Calculated properties

[r2SCAN] ThSbAs [Pnma]: magnetization M = 0.00 μB/atom
[r2SCAN+rVV10] K2SnSe3 [P2_1/c]: magnetization M = 0.00 μB/atom